DFT results

F_O in amorphous Ga-Zn oxide (Ga:Zn = 1:5), EF at CBM, vs. ½F2 and ½O2, original O-site coordination: 1 Ga (1.84 Å) + 3 Zn (1.96, 2.06, 2.15 Å) | HSE06 hybrid DFT (remark: a learned potential made the glass; not checked against measurements; one site in one model; the ion has left its site, so it's more like an interstitial near a neutral vacancy) | E_form, charge state -1 -0.09 eV
Ir(CF3C(O)CC(CF3)O)(CO)2 adsorbate on the Ir(111) slab | optB88-vdW//rev-vdW-DF2 (remark: the same calculation in rev-vdW-DF2 missed its lab check) | formation energy relative to Ir(s), CH4(g), H2O(g), HF(g) and H2(g) 11.24 eV
cyclo[CCHCHCH(O)CHCH](ads) on Mo(110) | rev-vdW-DF2 (remark: this method missed its lab check) | E_form (ref. H2O(g), CH4(g), H2(g)) 4.66 eV
cyclo[C(CH2CH3)(O)CHCHCHCHCH] adsorbed on Ru(0001) | r²SCAN+rVV10//rev-vdW-DF2 (remark: the same calculation in rev-vdW-DF2 missed its lab check) | E_form (ref. CH4(g), H2O(g), H2(g)) 6.34 eV
atomic C adsorbed on Si/Ti-terminated C54-TiSi2(131) (axes a < b < c) | optB88-vdW//rev-vdW-DF2 (remark: the same calculation in rev-vdW-DF2 missed its lab check; the surface itself rearranges) | formation energy relative to CH4(g) and H2(g) 1.64 eV
CH2CHC adsorbed on Al-terminated γ-TiAl(110) | r²SCAN+rVV10//rev-vdW-DF2 (remark: the same calculation in rev-vdW-DF2 missed its lab check; the slab's lower magnetic state isn't used) | formation energy relative to CH4(g) and H2(g) 3.47 eV
interstitial F in amorphous In-Ga-Zn oxide (In:Ga:Zn = 2:2:1), at a site where it rests at charge -1 as a fluoride ion, with F bonded to In at 2.12 Å, In at 2.18 Å, In at 2.60 Å, Fermi level at the conduction band minimum, against ½F2 | HSE06 (relaxed in HSE06) (remark: a learned potential made the glass; not checked against measurements; one site in one model) | E_form, charge state -1 -2.99 eV
CH3N(CH2)CCHN(CH2)CH2 on Ni-terminated δ-Ni2Si(100), axes b < a < c | RPBE//rev-vdW-DF2 (remark: the same calculation in rev-vdW-DF2 missed its lab check) | E_form (ref. CH4(g), NH3(g), H2(g)) 9.88 eV
H atom adsorbed on Rh(111) at a B precoverage of 23.5 nm⁻², supercell area of 1.57 nm² | rev-vdW-DF2 (remark: this method missed its lab check on clean surfaces; the layer has a lower arrangement that the search missed; the search may have missed a lower arrangement of the layer) | ΔEf (vs. H2(g)) -0.67 eV
CH2OH adsorbed on Ni(111) | r²SCAN+rVV10//rev-vdW-DF2 (remark: the same calculation in rev-vdW-DF2 missed its lab check) | E_form (ref. CH4(g), H2O(g), H2(g)) 1.15 eV
CH3CO/NiSi(111) with mixed Ni/Si termination | optB88-vdW//rev-vdW-DF2 (remark: the same calculation in rev-vdW-DF2 missed its lab check) | E_form (ref. CH4(g), H2O(g), H2(g)) 0.93 eV
substitutional F at the O site in low-density amorphous InGaZnO4 (ρ = 5.24 g/cm³), O site originally coordinated by two Ga (1.82, 1.89 Å) and one Zn (2.03 Å), Fermi level at the CBM, referenced to ½F2 and ½O2 | DD-PBE0 (remark: a learned potential made the glass; not checked against measurements; one site in one model) | E_form, charge state +1 -0.20 eV
cyclo[C(CCH3)CHCHCHCH] adsorbed on Al/Ni-terminated NiAl(110) | optB88-vdW//rev-vdW-DF2 (remark: the same calculation in rev-vdW-DF2 missed its lab check) | formation energy relative to CH4(g) and H2(g) 7.79 eV
Al(N(CH3)3) adsorbed on Al-terminated θ-CuAl2(001) | optB88-vdW//rev-vdW-DF2 (remark: the same calculation in rev-vdW-DF2 missed its lab check) | E_f (vs. Al(s), CH4(g), NH3(g), H2(g)) 1.77 eV
interstitial O near the interface of amorphous HfO2 on amorphous InGaZnO4, 1.8 Å into the amorphous HfO2 from interface 1, bonded to 3 Hf at charge +2, bonded to 1 Ga + 2 Hf + 1 In at charge -2, Fermi level at the VBM of amorphous InGaZnO4, against O2 molecules | r2SCAN meta-GGA (remark: one site in one model; the defect moves or rebonds away from this site; not checked against measurements) | E_form(q = 0) 0.44 eV | E_form(q = -1) 2.33 eV
one F atom replacing one O atom in amorphous In-Ga-Zn oxide (In:Ga:Zn atomic ratio 3:2:1), O site originally coordinated by two Ga (1.88, 1.89 Å) and two In (2.25, 2.29 Å), Fermi level at the CBM, relative to ½F2 and ½O2 | HISS (remark: a learned potential made the glass; not checked against measurements; one site in one model; includes a lasting rearrangement of the glass) | E_form, charge state -1 0.64 eV
CH3CH2CHC on Al-terminated Al3Ti(110) | rev-vdW-DF2 (remark: this method missed its lab check) | formation energy relative to CH4(g) and H2(g) 3.42 eV
CH2C(CH)N adsorbed on the Si-terminated (10-11) surface of hexagonal MoSi2 | optB88-vdW//rev-vdW-DF2 (remark: the same calculation in rev-vdW-DF2 missed its lab check) | E_form (ref. CH4(g), NH3(g), H2(g)) 2.77 eV
fluorine interstitial (F_i) in a-In-Ga-Zn-O with In:Ga:Zn = 3:1:1, fluoride site at q = -1, F–In bond lengths 2.23 and 2.24 Å, Fermi level at the CBM, referenced to ½F2 | HSE06 hybrid DFT (remark: a learned potential made the glass; not checked against measurements; one site in one model) | E_form, charge state -1 -2.61 eV
CHCHC adsorbed on Hf/N-terminated HfN(100) | rev-vdW-DF2 (remark: this method missed its lab check; the program warned about an electronic state) | formation energy relative to CH4(g) and H2(g) 4.28 eV
fluorine interstitial (F_i) in a-In-Ga-Zn-O with In:Ga:Zn = 4:2:3, fluoride site in the -1 state, F bound to 3 Zn (2.08, 2.19, 2.29 Å), EF at the CB edge, vs. ½F2 | DD-PBE0 (remark: a learned potential made the glass; not checked against measurements; one site in one model) | E_form, charge state -1 -3.36 eV
near-interfacial V_O in an amorphous Al2O3/SiO2 bilayer, both layers amorphous, at a depth of 4.5 Å in amorphous SiO2 from interface 2, 2-fold coordinated by Si, EF = E_VBM of a-Al2O3, relative to molecular O2 | HSE06 hybrid DFT (remark: one site in one model; not checked against measurements) | E_form(q = +1) 2.65 eV | E_form(q = 0) 5.58 eV
oxygen interstitial (O_i) in a-In-Ga-Zn-O with In:Ga:Zn = 1:3:2, at a site where it rests at charge 0 as a peroxide ion, with O bonded to Ga at 1.88 Å, Zn at 2.08 Å, and O bonded to Ga at 1.84 Å, Fermi level at the conduction band minimum, against ½O2 | r2SCAN meta-GGA (remark: a learned potential made the glass; not checked against measurements, and a related check on crystals missed; a single hole may be bound too weakly; one site in one model) | E_form, charge state -1 0.00 eV
interstitial F in amorphous In-Ga-Zn oxide (In:Ga:Zn = 1:2:1), at a site where it rests at charge -1 as a fluoride ion, with F bonded to Ga at 2.10 Å, In at 2.23 Å, In at 2.26 Å, Fermi level at the conduction band minimum, against ½F2 | HISS (remark: a learned potential made the glass; not checked against measurements; one site in one model) | E_form, charge state -1 -3.80 eV
N_O in amorphous In-Ga oxide (In:Ga = 3:1), O site originally coordinated by two Ga (1.84, 1.88 Å) and one In (2.18 Å), Fermi level at the CBM, referenced to ½N2 and ½O2 | r2SCAN meta-GGA (remark: a learned potential made the glass; not checked against measurements, and a related check on crystals missed; one site in one model) | E_form, charge state +1 4.97 eV | E_form, charge state -1 4.33 eV
single O2 molecule in an interstitial position in amorphous 1:1 In-Zn oxide, adjacent to a void, where the charge 0 state is a triplet O2 molecule with no metal bound to either O, Fermi energy at the conduction band edge, relative to gaseous O2 | DD-PBE0 (remark: a learned potential made the glass; not checked against measurements, and a related check on crystals missed; without dispersion; one site in one model) | E_form, charge state 0 0.96 eV | E_form, charge state -1 0.19 eV | E_form, charge state -2 -0.09 eV
surface-bound Al(CH3CH(CH2)CH3)(CH3O) on Al3Ta (110), Al-terminated | r²SCAN+rVV10//rev-vdW-DF2 (remark: the same calculation in rev-vdW-DF2 missed its lab check) | E_f (vs. Al(s), CH4(g), H2O(g), H2(g)) 1.62 eV
interstitial Cl in amorphous In2O3, at a site where it rests at charge -1 as a chloride ion, with Cl bonded to In at 2.56 Å, In at 2.97 Å, Fermi level at the conduction band minimum, against ½Cl2 | r2SCAN meta-GGA (remark: a learned potential made the glass; not checked against measurements; one site in one model) | E_form, charge state -1 -0.49 eV
Al(C2H5)3F adsorbed on Al-terminated RuAl(100) | rev-vdW-DF2 (remark: this method missed its lab check; some starts fell apart, so it may be short-lived) | E_f (vs. Al(s), CH4(g), HF(g), H2(g)) 0.63 eV
Cl_i defect in amorphous In-Zn oxide, cation ratio In:Zn = 5:1, where at charge -1 it settles as chloride, Cl forming 2.64 Å and 2.92 Å bonds to In, Fermi level at the bottom of the conduction band, ½Cl2 as the reference state | HSE06 (relaxed in HSE06) (remark: a learned potential made the glass; not checked against measurements; one site in one model) | E_form, charge state -1 0.20 eV
cyclo[CH(Si)CHCHCHCH] adsorbed on Si-terminated TaSi2(10-12) | r²SCAN+rVV10//rev-vdW-DF2 (remark: the same calculation in rev-vdW-DF2 missed its lab check) | E_form (ref. SiH4(g), CH4(g), H2(g)) 5.26 eV
nitrogen vacancy near the interface between hexagonal BN and monolayer MoS2, 1.8 Å into the h-BN from interface 1, at a site bonded to 3 B, Fermi level at the VBM of monolayer MoS2, against N2 molecules | HISS (remark: one site in one model; not converged with the cell's size; not checked against measurements) | E_form(q = +1) 5.42 eV